DFT results

EAM (force field) run on PtNi2 (Immm) finished: cell volume per atom = 12 Å^3/atom
r²SCAN run on Sc3AlB2N6 (Cm) finished: cell volume per atom = 11 Å^3/atom